DFT results

[DFT-PBE] CoPt2NiSi4 (Pm), +1.5% biaxial strain parallel to (001): longest distance from Pt to its first shell of neighbours = 2.914 Å, strain normal to the (001) plane = -1.363 %
[DFT-PBEsol] Pt7NiGe3Si5 (Pm), +2.4% biaxial strain parallel to (001): longest distance from Pt to its first shell of neighbours = 3.001 Å, strain normal to the (001) plane = -2.472 %
[DFT-PBEsol] Fe3Co4Pt (Cmmm), under uniaxial strain of +2.4% in the [001] direction: longest distance from Pt to its first shell of neighbours = 2.736 Å, mean transverse strain = -0.878 %
[DFT-PBEsol] Cs2Pt3S2Se2 (Fmm2), -1.5% uniaxial strain along [100]: longest distance from Pt to its first shell of neighbours = 2.466 Å, mean transverse strain = 0.553 %